Computed values

Within DD-PBE0 on HSE06 geometries, Mn on Ga's site in InGaZnO4 (space group P2/m) (Ga and Zn ordered in rows, charge +2, spin 1, about Cs symmetry, nucleus: Mn with 5 O at 1.67 to 2.09 Å, part of the defect and with the most spin) (remark: not checked against measurements) is found to have a quadrupole coupling eQVzz/h of ⁵⁵Mn of -53.3 MHz. A Mn interstitial (Mn_i) in diamond cubic silicon (charge +1, spin 2, about C3v symmetry, nucleus: Mn with 10 Si at 2.40 to 2.78 Å, part of the defect and with the most spin) was studied in r²SCAN on HSE06 geometries (remark: not checked against measurements), where its quadrupole coupling eQVzz/h of ⁵⁵Mn equals -39.1 MHz. Within PBEsol on HSE06 geometries, a Mn-for-Hf substitution (MnHf) in baddeleyite-type hafnium oxide (charge 0, spin 3/2, about C1 symmetry, nucleus: Mn with 6 O at 1.84 to 2.16 Å, part of the defect and with the most spin) (remark: not checked against measurements; the sign means little, as η is near 1) is found to have a quadrupole coupling eQVzz/h of ⁵⁵Mn of 13.9 MHz. Within PBEsol on HSE06 geometries, Mn on Ga's site in beta-Ga2O3 (space group C2/m) (charge +1, spin 3/2, on the Ga site with 6 O at a mean 2.00 Å, about Cs symmetry, nucleus: Mn with 6 O at 1.87 to 1.97 Å, part of the defect and with the most spin) (remark: not checked against measurements) is found to have a quadrupole coupling eQVzz/h of ⁵⁵Mn of 9.11 MHz. Within DD-PBE0 on HSE06 geometries, a Mn-for-Si substitution (MnSi) in β-silicon nitride (space group P63/m) (charge -1, spin 2, about Cs symmetry, nucleus: Mn with 4 N at 1.85 to 1.93 Å, part of the defect and with the most spin) (remark: not checked against measurements; the sign means little, as η is near 1) is found to have a quadrupole coupling eQVzz/h of ⁵⁵Mn of 90.0 MHz.